crystal  functional  remark  segregation energy referenced to the identical defect in bulk CoSi2 (negative values favor segregation) [eV]
diffusion of the interstitial B along the Σ5 (310)[001] symmetric tilt grain boundary in fluorite CoSi2  DFT (PBEsol)  not checked against measurements; the defect's lowest form includes an antisite, and might come apart; some host atoms leave their sites in the lowest form  -0.88